Task: estimate the r2SCAN+rVV10 result for the band of the O-H stretch of OH bonded to Hf and Si (one mode per cell) at the reacting site after the step O-HfCl3* + MeNH2 → O-HfCl2(NHMe)* + HCl (earlier: HfCl4 binds at O-H and loses Cl as HCl) on α-cristobalite SiO2(101) with a single-silanol density of 4.9 nm⁻² (1.6 nm² cell) (remark: the product may have lower forms).
Answer: ⟨d⟩ of the stretching bonds 0.971 Å and k_∥ (Cartesian, interatomic, along the bond) 45.7 eV/Å²